Computed values

Calculations on an O vacancy holding two H (charge 0) in a-In–Ga–Zn–O with cation ratio In:Ga:Zn = 1:4:1 with DFT-r2SCAN (remark: not checked against measurements; a learned potential made the glass; with the core hole its sign may differ; some sites include a lasting rearrangement of the glass) yield an initial-state ΔE_B(O 1s) (mean for the defect's O neighbors within 4 Å, referenced to the same atoms in the defect-free cell, averaged over 8 sites) of 0.02 eV, an initial-state O 1s ⟨E_B(with defect) − E_B(without defect)⟩ over the same O atoms within 4 Å of the defect (minimum of 8 sites) of -0.06 eV, a defect-induced change in the average initial-state 1s binding energy of the same oxygen atoms within 4 Å of the defect (maximum across 8 sites) of 0.09 eV and a site-to-site 1σ variation in the initial-state O 1s CLS for 8 sites, each an average over O within 4 Å of the defect, relative to the same atoms without the defect of 0.05 eV.

Calculations on an O atom (bonded to 3 In; 2.63 Å from the defect) at an O vacancy with one H 2.7 Å away (charge -1; as H on metal; the missing O was bonded to 2 In and 1 Zn; the metals nearest to the vacant site are Zn at 1.7 Å, In at 1.7 Å, In at 2.3 Å, Zn at 3.2 Å and In at 3.3 Å) in amorphous InGaZnO4 of low density (5.53 g/cm³) with DFT-r2SCAN (remark: not checked against measurements; a learned potential made the glass; metals trap two of the electrons, and in HSE06 such forms are almost never as stable as charge +1; without the cell's charged background, about 0.2 eV higher per unit of positive charge; with the core hole its sign may differ) yield an O 1s BE shift (initial state only) vs. mean O BE of the defect-free film of -0.23 eV and an O 1s binding energy shift without final-state effects, relative to the same atom in the absence of the defect of 0.07 eV.

Calculations on an O atom (bonded to 1 Ga and 2 Zn; 1.79 Å from the defect) at interstitial H (charge -1; as a hydroxyl; nearest metals Zn at 2.4 Å, Ga at 2.4 Å, Zn at 2.4 Å, Zn at 2.7 Å and Ga at 3.1 Å) in a-In–Ga–Zn–O with cation ratio In:Ga:Zn = 2:1:3 with DFT-r2SCAN (remark: not checked against measurements; a learned potential made the glass; it may ionize in a larger cell; metals trap two of the electrons, and in HSE06 such forms are almost never as stable as charge +1; without the cell's charged background, about 0.2 eV higher per unit of positive charge; with the core hole its sign may differ) yield an O 1s BE shift (initial state only) vs. mean O BE of the defect-free film of 0.45 eV and an O 1s binding energy shift without final-state effects, relative to the same atom in the absence of the defect of 0.61 eV.

Calculations on an O atom (bonded to 1 In, 2 Ga and 1 Zn; 3.99 Å from the defect) at an O vacancy (charge +2; the missing O was bonded to 1 In and 2 Ga; nearest metals Ga at 1.9 Å, Ga at 2.3 Å, In at 2.5 Å, In at 3.0 Å and Ga at 3.2 Å) in a-In–Ga–Zn–O with cation ratio In:Ga:Zn = 2:3:1 with DFT-r2SCAN (remark: not checked against measurements; a learned potential made the glass; without the cell's charged background, about 0.2 eV higher per unit of positive charge; with the core hole its sign may differ) yield an O 1s BE shift (initial state only) vs. mean O BE of the defect-free film of 1.07 eV and an O 1s binding energy shift without final-state effects, relative to the same atom in the absence of the defect of 0.44 eV.

With DFT-r2SCAN, we obtain for an O atom (bonded to 1 In and 2 Ga; 2.75 Å from the defect) at interstitial H (charge -1; as H on metal; nearest metals In at 1.8 Å, Ga at 2.0 Å, Zn at 2.0 Å, Ga at 2.8 Å and Ga at 3.1 Å) in amorphous In-Ga-Zn oxide (In:Ga:Zn = 3:2:1) (remark: not checked against measurements; a learned potential made the glass; usually not the lowest form at this charge; without the cell's charged background, about 0.2 eV higher per unit of positive charge; with the core hole its sign may differ) an O 1s BE shift (initial state only) vs. mean O BE of the defect-free film of 0.33 eV and an O 1s binding energy shift without final-state effects, relative to the same atom in the absence of the defect of -0.11 eV.

Calculations on an O atom (bonded to 3 Ga; 2.63 Å from the defect) at an O vacancy holding one H (charge +1; as H on metal; the missing O was bonded to 3 Ga; nearest metals Ga at 1.8 Å, Ga at 2.1 Å, Ga at 2.9 Å, Ga at 3.1 Å and Ga at 3.7 Å) in gallium zinc oxide (amorphous, 5 Ga per 1 Zn) with DFT-r2SCAN (remark: not checked against measurements; a learned potential made the glass; includes a lasting rearrangement of the glass; without the cell's charged background, about 0.2 eV higher per unit of positive charge; with the core hole its sign may differ) yield an O 1s BE shift (initial state only) vs. mean O BE of the defect-free film of 0.34 eV and an O 1s binding energy shift without final-state effects, relative to the same atom in the absence of the defect of 0.10 eV.

With DFT-r2SCAN, we obtain for an O atom (bonded to 1 In and 3 Zn; 3.25 Å from the defect) at interstitial H (charge +1; as a hydroxyl; nearest metals In at 2.4 Å, Zn at 2.5 Å, In at 2.6 Å, In at 2.7 Å and In at 3.0 Å) in a-In–Ga–Zn–O with cation ratio In:Ga:Zn = 5:1:6 (remark: not checked against measurements; a learned potential made the glass; without the cell's charged background, about 0.2 eV higher per unit of positive charge; with the core hole its sign may differ) an O 1s BE shift (initial state only) vs. mean O BE of the defect-free film of 0.15 eV and an O 1s binding energy shift without final-state effects, relative to the same atom in the absence of the defect of 0.06 eV.

With DFT-r2SCAN, we obtain for an O atom (bonded to 4 Zn; 3.22 Å from the defect) at interstitial H (charge +1; as a hydroxyl; nearest metals In at 2.5 Å, Zn at 2.5 Å, Zn at 2.6 Å, Zn at 2.8 Å and Zn at 2.8 Å) in indium zinc oxide (amorphous, 1 In per 5 Zn) (remark: not checked against measurements; a learned potential made the glass; includes a lasting rearrangement of the glass; without the cell's charged background, about 0.2 eV higher per unit of positive charge; with the core hole its sign may differ) an O 1s BE shift (initial state only) vs. mean O BE of the defect-free film of 0.26 eV and an O 1s binding energy shift without final-state effects, relative to the same atom in the absence of the defect of 0.09 eV.